Calculated properties

Crystal & Space group & Case & Functional & Remark & Result \\
\hline
ditantalum silicide & I4/mcm & isolated [001] nanowire with a diameter of 0.64 nm, made, 10 atoms per unit cell, composition Ta$_6$Si$_4$ & PBEsol on rescaled r2SCAN geometries & not checked against measurements & E − E$_{bulk}$ per atom (0 K, μ of excess atoms set to that of diamond-cubic Si) 1.749 eV/atom; E$_{excess}$/A$_{nominal}$ at 0 K (surplus atoms vs. diamond Si) 2.80 J/m2 \\
rutile tin(IV) oxide & - & technetium atom occupying a tin lattice site, charge 0, spin 3/2, about D2h symmetry, nucleus: Sn with 6 O at 2.06 to 2.07 Å, 3.71 Å from the atom with the most spin, mean of 4 alike, the lower in isotropic coupling's size of 2 such & DFT-HSE06 & the isotropic part lacks core polarization & ¹¹⁹Sn isotropic hyperfine parameter -28.7 MHz; anisotropic ¹¹⁹Sn hyperfine coupling constant b (A∥ = a + 2b) -1.70 MHz \\
nitrided SiO2 on 4H-SiC(11-20) & - & C atom (bonded to 1 C at 1.67 Å and 3 Si at 1.93 to 1.94 Å; bonded to the added C; 5.1 Å into the 4H-SiC from the interface) at C on Si's site (charge 0; 3.7 Å into the 4H-SiC from the interface) in a stack & DFT-HSE06 & one small model of the interface & q_C (IAO, ground state) -0.76 e \\
cleavage of adsorbed RuCl2(CO)3 to adsorbed RuCl(CO)3 plus adsorbed Cl on Ru/Si-terminated CsCl-type RuSi(110) precovered to 3.1 N(CH3)2 per nm² & - & 0.97 nm² cell & RPBE//rev-vdW-DF2 & the surface itself rearranges; the barrier may be too high, as the path starts above the reactants' lowest state & forward barrier E$_a$,fwd, referenced to the adsorbed reactant 1.07 eV \\
reaction TiF$_4$(g) + 4 SiH$_3$CH$_3$(g) → TiSi$_2$(s) + 2 SiF$_2$(g) + 4 H$_2$(g) + 4 CH$_4$(g) & - & - & CCSD(T) with measured sublimation enthalpies and rev-vdW-DF2's formation energy of the solid & - & ΔH$_{rxn}$(298 K) -0.13 eV \\
HCOOH* → CHOH* + O* on Ru(10$\bar{1}$5) with 1.2 2,4-dimethylpentadienyl ligands per nm² preadsorbed & - & 1.69 nm² cell, dmpd: 2,4-dimethylpentadienyl & harmonic transition-state theory on rev-vdW-DF2 & this method missed its lab check on clean surfaces' barriers & log10 of the forward rate constant in s⁻¹ at 200 °C 4.9; log10 of the forward rate constant in s⁻¹ at 300 °C 6.3; log10 of the forward rate constant in s⁻¹ at 400 °C 7.3; 300 °C reverse rate constant per site at unit coverages, log10(k/s⁻¹) -0.6 \\
bare GaN(10-10) & - & reacted B2H6 (rearranged), coverage 1.01 per nm² & r2SCAN on r2SCAN+rVV10 geometries & other products may be lower & adsorption-induced vacuum level shift ΔE$_{vac}$ (relative to the surface without adsorbate) 0.40 eV \\
freestanding (111)-oriented ZrO$_2$ thin film 6 cation layers thick, cut from the ferroelectric orthorhombic Pca2_1 phase & - & polarization along c, 1×2 surface cell, positive and negative polar surfaces bearing 2 OH⁻ and 2 H⁺ respectively, Al-doped (2 on Zr sites, with 1 O vacancy, per 92 Å² cell), dopants in the surface cation layer on the positive side & LDA on r2SCAN+rVV10 geometries & not checked against measurements; includes a lasting rearrangement of the host; sensitive to the arrangement of H & doping-induced change in the vacuum level difference (positive polar surface minus negative polar surface) 0.07 eV \\
H-terminated Si(110) (one H per top Si atom) with 2.4 H per nm² replaced by I & - & removal of one surface atom as SiI2(g), 1.25 nm^2 surface supercell & r2SCAN+rVV10 & not checked against measurements; an upper bound & energy cost of removal at the easiest site found, with any ligands abstracted from the surface 5.62 eV \\
Al$_8$SbAs$_7$ & F$\bar{4}$3m & nitrogen in an interstitial position, atomically ordered alloy, each species in equilibrium with its pure elemental phase & r2SCAN with HSE06 band edges & a lower state may be missing; not checked against measurements & energy of defect formation with the Fermi level at the gap centre 1.29 eV; q minimizing the formation energy E$_f$(q) at E$_F$ = E$_g$/2 above the VBM 0.00 e \\
the gas-phase reaction MoH2Cp2 + SiH(NH2)3 → MoH3Cp + Si(NH2)3(cyclo[CHCHCHCHCH]) & - & second reactant: a molecular model of a hydride on nitride; surface modeled: silicon nitride & ωB97X-D3(BJ) & another of the model's groups binds in the highest saddle, which may lie too low & Δ‡S at 298 K and 1 bar (singlet PES, referenced to separated reactants) -192.1 J/(mol K); zero-point energy of the singlet transition state relative to the separated reactants 4.6 kJ mol⁻¹ \\
SiI2 adsorbed on Si-terminated Mo3Si(110) precovered with 11.8 Si per nm² & - & 1.35 nm² cell & RPBE//rev-vdW-DF2 & the same calculation in rev-vdW-DF2 missed its lab check on clean surfaces; the surface itself rearranges; an adsorbed state may be short-lived & ΔE$_{ads}$ (negative for stable adsorption) -1.37 eV; coverage-induced change in adsorption energy from the clean surface (positive if weaker) 0.45 eV \\
3C-SiC & F-43m & Ni on Si's site, 3C polytype, charge +1, spin 1/2, about C3v symmetry, nucleus: Si with 4 C at 1.87 to 1.91 Å, 3.08 Å from the atom with the most spin, mean of 6 alike & DD-PBE0 on HSE06 geometries & the isotropic part lacks core polarization & isotropic HFCC of ²⁹Si -2.10 MHz; b(²⁹Si) (A∥ = a + 2b) -0.26 MHz \\
monoclinic hafnium dioxide & P2$_1$/c & indium atom occupying a hafnium lattice site neighboring a fluorine atom occupying an oxygen lattice site, charge -1, spin 1/2, on the O site with 3 Hf at a mean 2.08 Å, about C1 symmetry, nucleus: O with 3 Hf at 2.07 to 2.19 Å and 1 In at 2.41 Å, 2.41 Å from the atom with the most spin & r2SCAN on HSE06 geometries & this charge is never the stable one & ¹⁷O quadrupole coupling constant -1.13 MHz; Voronoi atomic spin population ρ 0.048 electrons \\
tetragonal germanium oxide & - & platinum atom occupying a germanium lattice site, spin magnetic moments of 1 and 0 μB in charge states +1 and 0, respectively & DFT-r2SCAN & such barriers missed their lab check, and real ones can be far lower & classical electron capture barrier at charge +1 from the configuration coordinate diagram 1.24 eV \\
amorphous In-Ga-Zn oxide (In:Ga:Zn = 5:1:6) & - & Zn atom (bonded to 4 O and 1 H; to 4 O without the defect; 1.79 Å from the defect) at interstitial H (charge -1; as H on metal; nearest metals Zn at 1.7 Å, Zn at 1.8 Å, Zn at 2.9 Å, Zn at 2.9 Å and In at 3.1 Å) & HSE06 on r2SCAN geometries & such values missed their lab check; a learned potential made the glass; usually not the lowest form at this charge & ⁶⁷Zn NMR quadrupolar coupling parameter C_Q 17.9 MHz \\
non-crystalline Zr$_2$Al$_2$O$_7$ & - & reaction Zr-O + HBr → Zr-Br + H-O of one molecule with one Zr-O bond, at a representative 2.19 Å Zr–O bond, with the attacked Zr coordinated by 7 O, and the leaving O by 1 Al and 3 Zr at 101°, 105° and 114° to that bond & r2SCAN+rVV10 & this method missed its lab check on reaction energies; a learned potential made the glass; other bonds change too; the search is unsure in glasses with a metal; the attacked bond doesn't fully break & Gibbs energy of reaction Δ$_r$G (25 °C, all partial pressures 1 bar) 4.06 eV; Gibbs energy of reaction Δ$_r$G (400 °C, all partial pressures 1 bar) 4.71 eV; Gibbs energy of reaction Δ$_r$G (900 °C, all partial pressures 1 bar) 5.57 eV \\
zinc-blende SiGe & - & silver atom occupying a silicon lattice site, ordered alloy, S = 1 center, net charge +1, symmetry ~Cs & r2SCAN on HSE06 geometries & - & total silver spin population 0.26 electrons; total germanium spin population 1.22 electrons; total silicon spin population 0.52 electrons \\
amorphous In-Ga mixed oxide with a molar In-to-Ga ratio of 1:1 & - & In atom (bonded to 5 O at 2.12 to 2.16 Å), melt-quench model no. 8, without defects & r2SCAN with semicore states & such values missed their lab check, which had only other elements; a learned potential made the glass & C_Q (e²qQ/h) of ¹¹⁵In 316 MHz \\
Cu$_2$Al$_3$ & P$\bar{3}$m1 & freestanding 0.78-nm-thick (10$\bar{1}$0)-oriented thin film, 7 atomic planes, top and bottom surfaces terminated by aluminum & PBEsol on rescaled r2SCAN geometries & this method missed its lab check on elements' work functions & workfunction ϕ 4.38 eV \\
HfO$_2$ (polar orthorhombic, Pca2_1) co-doped with La on 3.12% and Y on 3.12% of cation sites, with charge-compensating vacancies on 1.56% of the O sublattice & - & stress-free, one SQS (Hf$_{30}$LaYO$_{63}$), homogeneous switching, polar layers become spacers and spacers become polar & r2SCAN+rVV10 & not checked against measurements; another path to the same state is lower & polarization switching barrier 93.8 meV per formula unit \\
the reaction AlH2(Cp)* → AlH(Cp)* + H* on Al/Ru-terminated RuAl(110) & - & - & RPBE//rev-vdW-DF2 & this method puts whole depositions too far uphill; an adsorbate's ring lies on the surface, and has nearly left its metal & Δ$_r$E for separately adsorbed species 0.10 eV \\
α-quartz SiO$_2$(0001) with 9.7 geminal silanols per nm² & - & band of the Si-O stretch of OH bonded to Si (the lower in wavenumber of 2 such; one mode per cell), supercell cross-section 1.4 nm² & rev-vdW-DF2 & - & average interatomic distance in the bonds that stretch 1.650 Å \\
a free-standing (100) film of 6 cation layers cut from polar orthorhombic (Pca21) HfO2 & - & polar axis c, 1×2 cell, bare, doped with 2 Lu for Hf and 1 O vacancy per 51 Å² cell, dopants in the outermost cation layer & one-shot HSE06 on r2SCAN+rVV10 orbitals and geometries & the same calculation in r2SCAN+rVV10 missed its lab check; the doped film is only metastable; the doped film is only metastable with the dopants in the middle; includes a rearrangement of a face with the dopants in the middle & Lu segregation energy relative to the film centre, negative when favourable -0.378 eV per Lu \\
amorphous indium gallium zinc oxide with an atomic ratio of In:Ga:Zn = 2:1:3 & - & Zn atom (bonded to 4 O at 1.96 to 2.01 Å), melt-quench model no. 7, without defects & LAK on r2SCAN geometries & such values missed their lab check; a learned potential made the glass & ⁶⁷Zn NMR quadrupolar coupling parameter C_Q 24.5 MHz \\
Al vacancy with added H near the amorphous Al$_2$O$_3$/amorphous InGaZnO$_4$ interface & - & within non-crystalline Al$_2$O$_3$, 1.8 Å from interface no. 1 & DFT-HSE06 & one site in one model; a metastable level; the passivant doesn't stay bonded at the defect; its depth differs with its charge; this method missed its lab check & Fermi level above the amorphous InGaZnO$_4$ VBM at which charge states 0 and -1 have equal formation energy 1.69 eV \\
Ir(PF$_3$)* → Ir* + PF$_3$* on the Si-terminated IrSi(011) surface (b < a < c setting) with 16.5 Si nm⁻² preadsorbed & - & cell cross-section 1.57 nm^2 & harmonic transition-state theory on optB88-vdW//rev-vdW-DF2 & the same calculation in rev-vdW-DF2 missed its lab check on clean surfaces' barriers; the surface itself rearranges; only an estimate, as no saddle converged & 300 °C reverse rate constant per site at unit coverages, log10(k/s⁻¹) 7.3 \\
Al(N(CH3)2)2(EtCp) adsorbed on Al-terminated Ni2Al3(10-11) & - & - & RPBE//rev-vdW-DF2 & the same calculation in rev-vdW-DF2 missed its lab check on binding energies; an adsorbate's ring lies on the surface, and has nearly left its metal & Gibbs free energy change on adsorption (harmonic) at 200 °C and 10 Pa 0.55 eV; Gibbs free energy change on adsorption (harmonic) at 300 °C and 10 Pa 0.92 eV; Gibbs free energy change on adsorption (harmonic) at 400 °C and 10 Pa 1.29 eV \\
gas-phase TS for protolytic formation of RuH$_2$F$_3$ from RuHF$_4$ and H$_2$ with release of HF & - & quartet path, step 1 of 2 & ωB97X-D3(BJ) & - & H-F bond distance (bond that forms during the reaction) 1.12 Å; H-F Mayer bond order (bond formed by the reaction) 0.50 \\
aqueous [WF3(OH)3]²⁻ & - & octahedral, triplet & B3LYP-D4/C-PCM with no outer waters & - & oxygen–hydrogen bond length for the most positive hydrogen 0.970 Å; zero-point vibrational energy (ZPVE) 113.2 kJ mol⁻¹; ligancy of W 6 \\
h-boron nitride & - & boron vacancy defect neighboring a carbon atom occupying a boron lattice site, at the measured lattice, charge -2, atom: B with 4 N at 1.54 to 1.62 Å, 1.6 Å from the defect & DFT-r2SCAN & - & ground-state partial charge on boron from Bader analysis 2.24 e; shift in the QTAIM atomic charge of B from its value in the defect-free crystal 0.02 e \\
Al- and V-codoped o-HfO$_2$ (Pca2₁), Al at 3.12% and V at 3.12% of the cation sublattice & - & cell relaxed to zero stress, single Hf$_{30}$AlVO$_{64}$ SQS, all units switched together via the tetragonal structure & HSE06 on r2SCAN+rVV10 geometries & not checked against measurements; the tetragonal structure is distorted & polarization switching barrier 41.3 meV per formula unit \\